{"formula": "clean Rh(111)", "case": "reacted SiH3(NEt2) (split into C4H10NSi (on Rh) and 3 × H (on Rh)), coverage = 1.01/nm2", "xc": "r2SCAN on r2SCAN+rVV10 geometries", "remark": "other products may be lower", "WF after adsorption [eV]": 4.17}
{"formula": "clean Cu(111)", "case": "reacted SnH4 (split into H2Sn (on Cu) and 2 × H (on Cu)), coverage = 1.14/nm2", "xc": "r2SCAN on r2SCAN+rVV10 geometries", "remark": "other products may be lower", "WF after adsorption [eV]": 4.74}
{"formula": "clean Mo(110)", "case": "intact adsorbed Ru(acac)3, coverage = 0.65/nm2", "xc": "r2SCAN on r2SCAN+rVV10 geometries", "remark": "partly dissociated, with a bond stretched by over 18%; at best metastable, as a reacted form is lower", "WF after adsorption [eV]": 3.37}
{"formula": "clean W(110)", "case": "intact adsorbed MeSO3H, coverage = 0.88/nm2", "xc": "r2SCAN on r2SCAN+rVV10 geometries", "remark": "at best metastable, as a reacted form is lower", "WF after adsorption [eV]": 4.63}
{"formula": "clean Ni(111)", "case": "adsorbed product of the step MoO2Cl2 → MoO2Cl* + Cl*, coverage = 1.20/nm2", "xc": "r2SCAN on r2SCAN+rVV10 geometries", "remark": "the product may have lower forms", "WF after adsorption [eV]": 5.29}
{"formula": "O-terminated TiN(111) (1 ML of O on the sites of the next N layer, with H on one third of the O atoms)", "case": "reacted Hf(NEtMe)4 (turned into C12H35HfN4 (with H3 from the slab, on O)), coverage = 0.62/nm2", "xc": "r2SCAN on r2SCAN+rVV10 geometries", "remark": "an idealized termination; other products may be lower", "WF after adsorption [eV]": 2.05}
{"formula": "Ru(0001), with a quarter layer of O in hcp hollows (2×2)", "case": "intact adsorbed SiH2(NHtBu)2, coverage 0.57 per nm²", "xc": "r2SCAN on r2SCAN+rVV10 geometries", "remark": "at best metastable, as a reacted form is lower", "WF after adsorption [eV]": 4.47}
{"formula": "clean (100) facet of the cubic polymorph of TaN (distorted structure)", "case": "reacted Br2 (split into 2 × Br (on Ta)), coverage = 0.65/nm2", "xc": "r2SCAN on r2SCAN+rVV10 geometries", "remark": "the thin slab distorts; the surface is metastable, as it has a lower form; other products may be lower", "WF after adsorption [eV]": 4.15}